Computed values

Q: What does r2SCAN + spin-orbit coupling give for Pd2SrGe2 [I4/mmm] (r2SCAN-relaxed structure)?
A: The ballistic conductance per area (across the (001) plane) is 0.602 ×10¹⁵ S/m², the ballistic conductance per area (across the (100) plane) is 0.681 ×10¹⁵ S/m², the ballistic conductance per area (across the (110) plane) is 0.654 ×10¹⁵ S/m², the ballistic conductance per area (across the (101) plane) is 0.683 ×10¹⁵ S/m² and the ballistic conductance per area (across the (111) plane) is 0.668 ×10¹⁵ S/m².

Task: estimate the PBEsol result for tetragonal AlPt3 [P4/mbm] (r2SCAN-relaxed structure).
Answer: ballistic conductance per area (across the (001) plane) 0.408 ×10¹⁵ S/m², ballistic conductance per area (across the (100) plane) 0.543 ×10¹⁵ S/m², ballistic conductance per area (across the (110) plane) 0.546 ×10¹⁵ S/m², ballistic conductance per area (across the (101) plane) 0.525 ×10¹⁵ S/m² and ballistic conductance per area (across the (111) plane) 0.529 ×10¹⁵ S/m²